Computed values

BaIn<sub>4</sub>GeSi<sub>2</sub> (P4/mmm, #123)
functional: SG4
volume: 25.0 Å³ per atom

Ca<sub>2</sub>Ag (I4/mcm, #140)
functional: DFT (PBEsol)
volume: 29.7 Å³ per atom